DFT results

crystal	symmetry	system	method	average DOS within approximately ±0.2 eV of the Fermi level [states/eV per atom]
AuY2 (0 0 1)	Pnma, no. 62	13.3 Å film	r²SCAN	0.954